[Boltzmann equation in the hybrid HSE06] Ni2AuTeO6 (space group #1) (remark: without scattering by spins): lattice thermal conductivity anisotropy ratio κ_max/κ_min at 300 K (BTE, HSE06) = 1.66, HSE06 Boltzmann-transport lattice thermal conductivity κ_l along the poorest-conducting direction at 300 K = 4.18 W/m·K, average lattice thermal conductivity at 300 K (HSE06) = 5.7 W/m·K
[HSE06] CdPt3O6 (space group #65): static relative permittivity = 11.6